Computed values

conversion of adsorbed C2H5 and adsorbed oxygen into adsorbed CH3CH and adsorbed OH on Ru(0001); RPBE//rev-vdW-DF2 (remark: not checked against measurements); reaction energy at infinite separation of the adsorbed species 0.28 eV